DFT results

## Cd<sub>2</sub>HgZn<sub>3</sub>Se<sub>6</sub> [P3m1, trigonal], neutral H interstitial, 36-atom cell
DFT-HSE06 results
remark: doubtful
net magnetic moment of the simulation cell (spin only): 0.500 Bohr magnetons
maximum local spin moment: 0.092 Bohr magnetons

## La<sub>7</sub>Bi<sub>2</sub>SbN<sub>2</sub> [I4/mmm, tetragonal]
DFT-r2SCAN results
lattice constant a: 5.049 Å
lattice constant c: 27.00 Å

## Pd<sub>8</sub>Al, (001) film, about 8 Å thick, with Ga for the outermost Al
DFT-r2SCAN results
workfunction: 5.00 eV

## Ga<sub>2</sub>AlTe<sub>4</sub> [I-42m, tetragonal]
PET-OMAD-S (machine-learned potential) results
compression modulus: 23 GPa